When B on Al's site next to C on N's site in wurtzite AlN (P63mc) (in its lowest form at each charge) is calculated with DFT-HSE06 (remark: it may have changed its form; not checked against measurements), the change in defect formation energy at -2% biaxial strain in the (001) plane for charge state 0 is -288 meV.